| Compound | Space group | System | Functional | Remark | Net spin moment of the cell [μB] | Largest spin moment on one atom [μB] |
|---|---|---|---|---|---|---|
| Ga3Al2P4As | Imm2 | neutral Ga vacancy (next to 2 As and 2 P), 30-atom cell | PBE | doubtful | 0.443 | 0.059 |
| zincblende GaP | - | V_Ga⁰ center, 32-atom cell | r2SCAN | doubtful: the moment doesn't fit the electron count, so bands are partly filled on this k-mesh | 1.889 | 0.201 |
| rutile-type VF2 | - | v_F⁰ center, under +0.5% of biaxial strain in the (001) plane, 24-atom cell | PBE | - | 24.94 | 3.405 |
| Ga2AlN3 (gallium aluminum nitride) | Imm2, orthorhombic | Hg_Ga center, 1 in 10 | PBEsol | doubtful: the moment doesn't fit the electron count, so bands are partly filled on this k-mesh | 0.535 | 0.075 |